Computed values

With MACE-MPA-0 (machine-learned potential), we obtain for tetragonal molybdenum(IV) oxide a lowest Γ-point phonon frequency excluding acoustic modes (imaginary reported as negative) of 122.2 cm-1. Calculations on LaBiSc2O6 in P-3m1 with PBE yield a lowest Γ-point phonon frequency excluding acoustic modes (imaginary reported as negative) of 31.55 cm-1. Calculations on ZrSiC2 in P63mc with PET-OMat-S+D3(BJ) (machine-learned potential) yield a lowest Γ-point phonon frequency excluding acoustic modes (imaginary reported as negative) of 44.46 cm-1. With PET-OMat-S (machine-learned potential), we obtain for CsRbIn2Cl6 in F-43m a lowest Γ-point phonon frequency excluding acoustic modes (imaginary reported as negative) of -41.03 cm-1. With RPBE, we obtain for wurtzite gallium monoarsenide (+1.5% biaxial strain in the (0001) plane) a lowest Γ-point phonon frequency excluding acoustic modes (imaginary reported as negative) of 53.82 cm-1. Calculations on WSSe in P-3m1 (+1.2% uniaxial strain along [1-100]) with PET-MAD-S 1.6+D3(BJ) (machine-learned potential) yield a lowest Γ-point phonon frequency excluding acoustic modes (imaginary reported as negative) of 17.01 cm-1. Calculations on KLuS2 in R-3m (-3% biaxial strain in the (10-10) plane) with r2SCAN yield a lowest Γ-point phonon frequency excluding acoustic modes (imaginary reported as negative) of 111.5 cm-1, a mean high-frequency relative permittivity of 4.659 and a polarization-averaged long-wavelength refractive index of 2.159. With PBE, we obtain for aluminum orthotantalate (AlTaO4) in I-4m2 a lowest Γ-point phonon frequency excluding acoustic modes (imaginary reported as negative) of 168.2 cm-1, a mean high-frequency relative permittivity of 4.416, a polarization-averaged long-wavelength refractive index of 2.101 and a double refraction (n_e − n_o) of 0.007. Calculations on L12 PdAu3 in Pm-3m with EAM (force field) yield a lowest Γ-point phonon frequency excluding acoustic modes (imaginary reported as negative) of 84.92 cm-1. Calculations on alpha-gallium sesquioxide (+2% biaxial strain in the (0001) plane) with PBEsol yield a lowest Γ-point phonon frequency excluding acoustic modes (imaginary reported as negative) of 146.2 cm-1. With rigid-ion Morse (force field), we obtain for Ba2SrZr3O9 in P4/mmm a lowest Γ-point phonon frequency excluding acoustic modes (imaginary reported as negative) of 69.80 cm-1. Calculations on rocksalt columbium carbide in Fm-3m (-4.5% biaxial strain in the (111) plane) with MACE-MPA-0 (machine-learned potential) yield a lowest Γ-point phonon frequency excluding acoustic modes (imaginary reported as negative) of 480.3 cm-1. With PBEsol, we obtain for magnesium monoxide (MgO) in P42/mnm a lowest Γ-point phonon frequency excluding acoustic modes (imaginary reported as negative) of 103.3 cm-1. With PET-OMat-S (machine-learned potential), we obtain for Al2NP in P3m1 a lowest Γ-point phonon frequency excluding acoustic modes (imaginary reported as negative) of 149.1 cm-1. Calculations on HgCdSTe in P3m1 with MACE-MPA-0 (machine-learned potential) yield a lowest Γ-point phonon frequency excluding acoustic modes (imaginary reported as negative) of 33.97 cm-1. Calculations on SnGe3 in P3m1 with GFN1-xTB (tight binding) yield a lowest Γ-point phonon frequency excluding acoustic modes (imaginary reported as negative) of 28.75 cm-1. With PBE, we obtain for In3PAs2 in I-4m2 a lowest Γ-point phonon frequency excluding acoustic modes (imaginary reported as negative) of 49.61 cm-1. With PBE+D3(BJ), we obtain for cubic CsO4Cl a lowest Γ-point phonon frequency excluding acoustic modes (imaginary reported as negative) of 36.28 cm-1. Calculations on Fe4CoPtNi2 in P4mm with PET-OMat-S (machine-learned potential) yield a lowest Γ-point phonon frequency excluding acoustic modes (imaginary reported as negative) of 82.01 cm-1. With PBEsol, we obtain for anatase (titanium(IV) oxide) a lowest Γ-point phonon frequency excluding acoustic modes (imaginary reported as negative) of 139.7 cm-1, a mean high-frequency relative permittivity of 6.716, a polarization-averaged long-wavelength refractive index of 2.591 and a double refraction (n_e − n_o) of -0.113. Measurements on it find an electronic permittivity of 6.25 (anatase, at 600 nm), a refractive index of 2.6 (anatase, at 589 nm, single value) and a size of the birefringence of 0.073 (anatase, at 589 nm, uniaxial negative). Calculations on Na2LiF3 in P-3m1 (+1% biaxial strain in the (0001) plane) with PBEsol+D3(BJ) yield a lowest Γ-point phonon frequency excluding acoustic modes (imaginary reported as negative) of 153.6 cm-1. Calculations on zincblende SiGe (-0.75% biaxial strain in the (001) plane) with PET-OMAD-S (machine-learned potential) yield a lowest Γ-point phonon frequency excluding acoustic modes (imaginary reported as negative) of 405.8 cm-1. Calculations on ZnSiN2 in P3m1 with PBE yield a lowest Γ-point phonon frequency excluding acoustic modes (imaginary reported as negative) of 164.7 cm-1. Calculations on ceric oxide (CeO2) in I41/amd with r2SCAN yield a lowest Γ-point phonon frequency excluding acoustic modes (imaginary reported as negative) of 110.9 cm-1 and a mean high-frequency relative permittivity of 5.162. In the lab, CeO2 (fluorite, Fm-3m) shows an electronic permittivity of 5.31. Calculations on lutetium orthotantalate (LuTaO4) in P-4m2 (at 15 GPa) with PET-OMAD-S+D3(BJ) (machine-learned potential) (remark: doubtful) yield a lowest Γ-point phonon frequency excluding acoustic modes (imaginary reported as negative) of 107.5 cm-1. With PBEsol, we obtain for quartz (silicon(IV) oxide) in P3221 a lowest Γ-point phonon frequency excluding acoustic modes (imaginary reported as negative) of 121.6 cm-1 and a mean high-frequency relative permittivity of 2.481. Experimentally, it has an electronic permittivity of 2.4 (α-quartz). With PET-OMat-S (machine-learned potential), we obtain for TaTi3Si4 in Pmmm a lowest Γ-point phonon frequency excluding acoustic modes (imaginary reported as negative) of -26.67 cm-1. With PBEsol, we obtain for AlB3As4 in P-43m a lowest Γ-point phonon frequency excluding acoustic modes (imaginary reported as negative) of 138.9 cm-1. With SevenNet-0 (machine-learned potential), we obtain for Al4P2AsSb in P-42m a lowest Γ-point phonon frequency excluding acoustic modes (imaginary reported as negative) of 92.51 cm-1. Calculations on LiO4I in I41/a with PBE yield a lowest Γ-point phonon frequency excluding acoustic modes (imaginary reported as negative) of 34.48 cm-1, a mean high-frequency relative permittivity of 2.955, a polarization-averaged long-wavelength refractive index of 1.719 and a double refraction (n_e − n_o) of 0.010. With PBEsol, we obtain for GaAl7P8 in Pm (-2% uniaxial strain along [010]) a lowest Γ-point phonon frequency excluding acoustic modes (imaginary reported as negative) of 87.35 cm-1, a mean high-frequency relative permittivity of 8.657 and a polarization-averaged long-wavelength refractive index of 2.942. With SevenNet-0 (machine-learned potential), we obtain for MoReC2Se2 in P2/m (remark: doubtful: it relaxed to a cell whose proportions differ from the given one's by over 8%) a lowest Γ-point phonon frequency excluding acoustic modes (imaginary reported as negative) of -197.1 cm-1.